[LDA] ZrInSb2 in Amm2: DOS near EF (about ±0.4 eV) = 0.372 states/eV per atom
[PBEsol+D3(BJ)] BeCdSSe in P3m1, (11-20)-oriented surface, 5.7 Å thick: ionization energy = 5.77 eV
[HSE06] Mn5Si3-type pentaniobium trisilicide, iron substitutional on silicon (Fe_Si), 1/12 substitution: DOS near EF (about ±0.4 eV) = 0.476 states/eV per atom
[r2SCAN] RuPtCuAl6 in P4mm: calculated energy band gap = 0.00 eV
[r2SCAN] K4CdBr6 in R-3c, neutral copper interstitial (Cu_i), 44-atom cell, μi = μi(pure element): formation energy = 2.97 eV
[AM05] Co5Pd in P4/mmm, (110)-oriented surface, 3.6 Å thick (remark: doubtful: it includes the strain energy of another functional's geometry): surface formation energy = 2.76 J/m²
[r2SCAN] ScIrCoGa in F-43m: minimum optical phonon frequency ω_min at the Γ point (imaginary modes negative) = 176.8 1/cm
[MACE-MPA-0 (machine-learned potential)] CoCuAl in F-43m, nickel substitutional on copper (Ni_Cu), 1/16 substitution: ΔE_sub = -0.57 eV
[PBEsol] Y3RhPd2In2Sn in Amm2, (010)-oriented surface, 6.6 Å thick: work function φ = 3.29 eV
[PBEsol] V2Sn in I4/mmm, (110)-oriented surface, 6.9 Å thick: surface formation energy = 1.68 J/m²
[LDA] AlTiSiN in P63mc, (10-10) surface, 4.9 Å film (remark: doubtful: it includes the strain energy of another functional's geometry): surface formation energy = 1.52 J/m²
[LDA] Mg3Y3PtPd2 in P31m, neutral antisite magnesium on the palladium sublattice (Mg_Pd), 54-atom simulation cell: DOS near EF (about ±0.4 eV) = 0.748 states/eV per atom
[rVV10] BiSb2GaTe6 in P1, arsenic substitutional on tellurium (As_Te) (site 2 of 6), 1/18 substitution (remark: doubtful: the cells may differ in a second way, such as a distortion that only some of them made, so their differences needn't come from the stated change): a = 4.337 Å, cell length b = 7.540 Å, unit-cell edge length c = 10.51 Å, mean shortest interatomic distance from the doping site = 2.516 Å, relative change in volume per atom = -0.005 %
[MS-B86bl] plutonium in Fddd, (010)-oriented surface, 4.1 Å thick (remark: doubtful: it includes the strain energy of another functional's geometry): surface formation energy = 2.31 J/m²
[HSE06] CdHg2S3 in Cc: calculated lowest direct band-gap energy E_dir = 0.919 eV
[r²SCAN+SOC] ScCu2Al3 in P6/mmm, hafnium substitutional on scandium (Hf_Sc), dopant: Hf, 11.1%: DOS near EF (about ±0.4 eV) = 0.288 states/eV per atom
[HISS] Ag4Cu in C2/c, (001)-oriented surface, 9.2 Å thick: DOS near EF (about ±0.2 eV) = 0.262 states/eV per atom
[r2SCAN] ordered MgSe0.5Te0.5 in I-42d, (110)-oriented surface, 4.4 Å thick: calculated energy band gap = 3.53 eV
[PBEsol] Sc2C in R-3m, (11-20) surface, 13.2 Å film: surface formation energy = 1.82 J/m²
[PBEsol] ThPd2Ge2, (100)-cut slab, t ≈ 8 Å, outermost Ge atoms replaced with Ga: DOS near EF (about ±0.2 eV) = 0.584 states/eV per atom
[PBEsol] YAgS2 in C2/m: bulk modulus = 58 GPa
[HSE06+D3] HfZrTiPtS8 in P2/m: strong-absorption edge at α = 10 × 10⁴ cm⁻¹ = 1.875 eV, R(589 nm) = 31.15 %, refractive index at a wavelength of 589 nm = 3.333, k at 589 nm = 0.767, refractive index at a wavelength of 193 nm = 2.131, k at 193 nm = 1.346
[HSE06+D3(BJ)] VSn2TaTe2Se6 in Pm: largest atomic spin magnetic moment = 1.866 μ_B
[SevenNet-0 (machine-learned potential)] ZrCoSi3 in Cmmm (remark: without LO-TO splitting): highest phonon wavenumber at q = 0 (without LO–TO splitting) = 486 1/cm
[r2SCAN] Hf3SiN, (110)-cut slab, ~10 Å thick, indexed on the ordered crystal's axes, outermost Hf replaced by Ti: calculated energy band gap = 0.00 eV
[HSE06] Y5N in R-3m, (11-20) surface, 5.2 Å film (remark: doubtful: it includes the strain energy of another functional's geometry): surface formation energy = 1.18 J/m²
[LDA] ordered Ga0.2Al0.8As in I-4m2 (remark: doubtful): electron effective mass m* = 0.13 m_0
[HSE06] ordered ZnSiAs1.5Sb0.5 in C2, bismuth substitutional on antimony (Bi_Sb), 1/4 substitution (remark: doubtful: it includes the strain energy of another functional's geometry): ΔE_sub = 0.56 eV
[PBEsol] CaZrFe4Si4 in P4/mmm, zinc substitutional on silicon (Zn_Si) (5-fold site), 1/16 substitution: DOS near EF (about ±0.4 eV) = 0.936 states/eV per atom
[PBEsol+DMFT] barium iron tantalate in P4/mmm (remark: not the ground state): largest long-lived d-shell local moment in the paramagnetic state = 4.605 μ_B, largest equal-time local magnetic moment of any d shell = 4.645 μ_B
[PET-OMat-S (machine-learned potential)] Cs2ZnSi in Cmcm, neutral copper interstitial (Cu_i), 32-atom cell, μi = μi(pure element): formation energy = 1.24 eV
[LDA] TiCo in Pnma, (100)-oriented surface, 13.0 Å thick (remark: doubtful: it includes the strain energy of another functional's geometry): surface formation energy = 2.70 J/m²